First-principles data

PBE0-D3(BJ)/SMD//B3LYP-D4 gives hydrolysis of Si(OH)₂F–OSiH₃ (a cluster mimicking SiO₂) at the Si–O bond promoted by HF(aq) (microsolvated by 3 extra waters, 1 mol/L etchant, associative route) (remark: this method missed its lab check) a free energy of the pre-reaction complex with respect to the isolated reactants at 25 °C of 14.1 kJ/mol, a relative Gibbs energy of TS1 (Si-O bond forming and H transfer, 25 °C, separated reactants taken as zero) of 66.7 kJ/mol, a Gibbs free energy of the first intermediate (adduct) relative to the separated reactants at 25 °C of 57.8 kJ/mol, a ΔG of the second intermediate vs. separated reactants (adduct, 25 °C) of 58.0 kJ/mol, a Gibbs energy ΔG of the Si–O bond-breaking transition state TS3 at 25 °C referenced to infinitely separated reactants of 60.7 kJ/mol and a relative free energy of the product complex (PC) at 25 °C, with the sum of the isolated reactants set to zero of 25.2 kJ/mol.

DLPNO-CCSD(T)/CBS//B3LYP-D4 plus ωB97M-V/SMD solvation gives H₃O⁺-assisted cleavage of the Si–O bond by HF in water for the SiF₃-OSiH₃ cluster model of SiO₂ (microsolvated by 3 additional H2O, c(preassociated etchant) = 1 mol/L, associative path) (remark: this method missed its lab check) a free energy of the pre-reaction complex with respect to the isolated reactants at 25 °C of 27.8 kJ/mol, a relative Gibbs energy of TS1 (Si-F bond forming and H transfer, 25 °C, separated reactants taken as zero) of 46.7 kJ/mol, a Gibbs free energy of the first intermediate (adduct) relative to the separated reactants at 25 °C of 27.5 kJ/mol, a free energy of the hydrogen-transfer transition state TS2 with respect to the isolated reactants at 25 °C of 41.8 kJ/mol, a ΔG of the second intermediate vs. separated reactants (adduct, 25 °C) of 32.7 kJ/mol and a Gibbs energy ΔG of the Si–O bond-breaking transition state TS3 at 25 °C referenced to infinitely separated reactants of 43.8 kJ/mol.

ωB97M-V/SMD//B3LYP-D4 gives the aqueous-phase peroxyacetic acid oxidation of the Si-H bond in a Si(GeH₃)(SiH₃)(OH)-H cluster representing SiGe (explicit solvation by 3 extra waters, 1 molar etchant, oxidation in more than one elementary step) (remark: this method missed its lab check) a free energy of the pre-reaction complex with respect to the isolated reactants at 25 °C of 17.4 kJ/mol, a Gibbs free energy of the first intermediate (adduct) relative to the separated reactants at 25 °C of 71.0 kJ/mol, a ΔG of the second intermediate vs. separated reactants (adduct, 25 °C) of 31.9 kJ/mol, a Gibbs energy of the third transition state relative to the separated reactants (H-O forms, Si-H breaks, O-O breaks and 3 H transfers, 25 °C) of 101.9 kJ/mol and a relative free energy of the product complex (PC) at 25 °C, with the sum of the isolated reactants set to zero of -427.8 kJ/mol.

ωB97M-V/SMD//B3LYP-D4 gives the aqueous cleavage of the Ge-Ge bond of Ge(GeH3)(OH)2-GeH3 (a cluster model of germanium) by water (helped by HF) (3 further explicit waters, etchant at 1 mol/L, direct path with no adduct) (remark: this method missed its lab check) a free energy of the pre-reaction complex with respect to the isolated reactants at 25 °C of 17.1 kJ/mol, a Gibbs energy of the first transition state relative to the separated reactants (Ge-O forms, Ge-Ge breaks and 3 H transfers, 25 °C) of 144.6 kJ/mol, a G(intermediate) − G(separated reactants) at 25 °C (bond broken, new group on the center) of 140.7 kJ/mol, a Gibbs energy ΔG at 25 °C of transition state 2 (2 hydrogen transfers) referenced to infinitely separated reactants of 147.5 kJ/mol and a relative free energy of the product complex (PC) at 25 °C, with the sum of the isolated reactants set to zero of 9.9 kJ/mol.